At the DD-r2SCAN level, a hydrogen interstitial defect (H_{i}) in cubic calcium fluoride (net spin 0 μB at charge +1 and 1 μB at charge 0) (remark: one charge is never the lowest (negative U)) shows a transition level above valence band (+1/0) of 8.49 eV and a transition level below conduction band (+1/0) of 4.27 eV. According to HSE06, F on O's site in wurtzite BeO [P63mc] (net spin 1 μB at charge 0 and 0 μB at charge -1) (remark: one charge is never the lowest (negative U)) has a transition level above valence band (0/-1) of 7.35 eV and a transition level below conduction band (0/-1) of 2.21 eV. At the DD-RSH-CAM level, an indium-for-aluminum substitution (In_{Al}) in rhombohedral lanthanum aluminum oxide (remark: r2SCAN misplaces the host's 4f levels; the host's gap may be too wide) shows a transition level above valence band (+1/0) of 0.96 eV and a transition level below conduction band (+1/0) of 5.45 eV. According to rev-vdW-DF2, an adatom of Cr on free-standing monolayer phosphorene (remark: depends on the cell's size; the same atoms are lower as another defect; such values missed their lab check) has a transition level above valence band (0/-1) of 0.96 eV, a transition level below conduction band (0/-1) of -0.18 eV and a transition level relative to the vacuum level (0/-1) of -4.20 eV. At the HSE06 level, a tantalum interstitial defect (Ta_{i}) in beta-silicon nitride (net spin 2 μB at charge +3 and 3 μB at charge +2) shows a transition level above valence band (+3/+2) of 0.68 eV and a transition level below conduction band (+3/+2) of 5.09 eV. At the HSE06 level, a manganese-for-zirconium substitution (Mn_{Zr}) in PZT 50/50 (Pb2ZrTiO6) [R3m, rhombohedral] (remark: less sure for a partly filled d or f shell; the carriers may be the host's own; a charge may not be stable; the host's gap is unsure; this method missed its lab check) shows a transition level above valence band (-2/-3) of 3.26 eV and a transition level below conduction band (-2/-3) of 0.66 eV. According to HSE06, the copper-yttrium pair (Cu_{i}–Y_{Hf}) in baddeleyite-type hafnium dioxide (in its lowest form at each charge) (remark: not checked against measurements) has a transition level above valence band (+1/0) of 2.73 eV, a pressure coefficient of the transition level's height above the valence band (+1/0) of -11 meV/GPa and a pressure coefficient of the transition level's depth below the conduction band (+1/0) of 12 meV/GPa. At the r2SCAN level, the vacancy-gallium pair (V_{As}–Ga_{As}) in cubic gallium(III) arsenide (net spin 1 μB at charge 0 and 0 μB at charge -1, in a metastable form at charge -1) (remark: this method missed its lab check) shows a transition level above valence band (0/-1) of 0.39 eV and a transition level below conduction band (0/-1) of 0.57 eV. According to HSE06, a tin-for-cadmium substitution (Sn_{Cd}) in Mg3CdTe4 [P-43m, cubic] (an ordered alloy) (remark: spin-orbit coupling matters here, and is left out; the host's gap may be too narrow) has a transition level above valence band (+2/+1) of 0.82 eV, a transition level below conduction band (+2/+1) of 1.93 eV, a transition level above valence band (+1/0) of 1.25 eV and a transition level below conduction band (+1/0) of 1.51 eV. According to G₀W₀@r2SCAN + r2SCAN relaxation energies, an aluminum interstitial defect (Al_{i}) in zircon (ZrSiO4) (remark: a lower state may be missing; an unsure finite-size correction; the host's gap may be too narrow; the carriers probably lie mostly on the host's atoms; not converged with the cell's size; not checked against measurements) has a transition level above valence band (+3/+1) of 5.15 eV. According to DD-r2SCAN, a bromine-for-oxygen substitution (Br_{O}) in cubic indium sesquioxide (net spin 0 μB at charge +3 and 1 μB at charge +2) (remark: the host itself traps this carrier about as well) has a transition level above valence band (+3/+2) of 0.61 eV and a transition level below conduction band (+3/+2) of 2.91 eV. According to r2SCAN, Tc on Si's site in alpha-quartz SiO2 [P3221] (net spin 3 μB at charge 0 and 4 μB at charge -1) (remark: this method missed its lab check) has a transition level above valence band (0/-1) of 4.27 eV and a transition level below conduction band (0/-1) of 2.34 eV. At the HSE06 level, a ruthenium-for-zirconium substitution (Ru_{Zr}) in orthorhombic lead zirconium oxide (remark: less sure for a partly filled d or f shell; the host's gap is unsure) shows a transition level above valence band (+1/0) of 1.41 eV, a transition level below conduction band (+1/0) of 2.52 eV, a transition level above valence band (0/-1) of 2.12 eV, a transition level below conduction band (0/-1) of 1.81 eV, a transition level above valence band (-1/-2) of 2.66 eV and a transition level below conduction band (-1/-2) of 1.26 eV. At the DD-r2SCAN level, the vacancy-vacancy pair (V_{C}–V_{C}) in diamond (carbon) (net spin 2 μB at charge 0 and 1 μB at charge -1) (remark: the spin is unsure; may be a broken-symmetry spin state) shows a transition level above valence band (0/-1) of 2.46 eV and a transition level below conduction band (0/-1) of 3.12 eV. According to dielectric-dependent range-separated hybrid r2SCAN, an adatom of Cs on free-standing monolayer h-BN (remark: the electrons may not be bound; such values missed their lab check) has a transition level above valence band (+1/0) of 4.83 eV and a transition level relative to the vacuum level (+1/0) of -3.01 eV. At the DD-r2SCAN level, the zinc-calcium pair (Zn_{Ga}–Ca_{Ga}) in wurtzite gallium(III) nitride (in its lowest form at each charge) (remark: the pair may not be bound; its two charges lie on unlike sites or axes; not checked against measurements) shows a transition level above valence band (-1/-2) of 1.69 eV, a pressure coefficient of the transition level's height above the valence band (-1/-2) of 7 meV/GPa and a pressure coefficient of the transition level's depth below the conduction band (-1/-2) of 31 meV/GPa. At the HSE06 level, a platinum-for-lithium substitution (Pt_{Li}) in ferroelectric lithium tantalate (remark: spin-orbit coupling matters here, and is left out; less sure for a partly filled d or f shell; the carriers may be the host's own; a charge may not be stable; the host's gap is unsure) shows a transition level above valence band (+4/+3) of 0.62 eV and a transition level below conduction band (+4/+3) of 4.80 eV. At the r2SCAN level, a tellurium-for-oxygen substitution (Te_{O}) in alpha-aluminium oxide (net spin 0 μB at charge 0 and 1 μB at charge -1) (remark: one charge is never the lowest (negative U); one charge would lose its carrier to a band; this method missed its lab check) shows a transition level above valence band (0/-1) of 7.15 eV and a transition level below conduction band (0/-1) of 0.00 eV. At the HSE06 level, a chlorine-for-oxygen substitution (Cl_{O}) in dicopper oxide (Cu2O) [Pn-3m, cubic] (net spin 1 μB at charge 0 and 0 μB at charge -1, in a metastable form at charge 0) (remark: it has rearranged away from the named sites; one charge is never the lowest (negative U)) shows a transition level above valence band (0/-1) of 0.71 eV and a transition level below conduction band (0/-1) of 1.33 eV. According to DD-r2SCAN, an iron-for-yttrium substitution (Fe_{Y}) in bixbyite yttrium(III) oxide (on the Y site with 6 O neighbours at a mean 2.28 Å, net spin 4 μB at charge +1 and 5 μB at charge 0) has a transition level above valence band (+1/0) of 1.22 eV and a transition level below conduction band (+1/0) of 5.60 eV. According to HSE06, a manganese interstitial defect (Mn_{i}) in luzonite-type Ga3AlAs4 (an ordered alloy) (remark: a lower state may be missing; less sure for a partly filled d or f shell; this method missed its lab check) has a transition level above valence band (+2/+1) of 1.25 eV and a transition level below conduction band (+2/+1) of 0.43 eV. According to HSE06, Si on Se's site in free-standing monolayer GaSe (remark: such values missed their lab check) has a transition level above valence band (0/-1) of 2.04 eV, a transition level below conduction band (0/-1) of 0.81 eV, a transition level relative to the vacuum level (0/-1) of -4.27 eV, a transition level above valence band (-1/-2) of 2.91 eV, a transition level below conduction band (-1/-2) of -0.06 eV and a transition level relative to the vacuum level (-1/-2) of -3.40 eV. At the HSE06 level, the titanium-beryllium pair (Ti_{Al}–Be_{Al}) in w-aluminum nitride (in its lowest form at each charge) (remark: its two charges lie on unlike sites or axes; not checked against measurements) shows a transition level above valence band (+1/0) of 0.40 eV, a pressure coefficient of the transition level's height above the valence band (+1/0) of -18 meV/GPa and a pressure coefficient of the transition level's depth below the conduction band (+1/0) of 62 meV/GPa. According to DD-r2SCAN, a molybdenum-for-cadmium substitution (Mo_{Cd}) in zinc-blende cadmium telluride (net spin 3 μB at charge +1 and 4 μB at charge 0) has a transition level above valence band (+1/0) of 1.01 eV and a transition level below conduction band (+1/0) of 0.79 eV. According to DD-RSH-CAM, a selenium-for-antimony substitution (Se_{Sb}) in GaAlSb2 [P-4m2, tetragonal] (an ordered alloy) (remark: spin-orbit coupling matters here, and is left out; a less sure level; may be too deep; this method missed its lab check) has a transition level above valence band (+1/0) of 1.09 eV and a transition level below conduction band (+1/0) of 0.07 eV.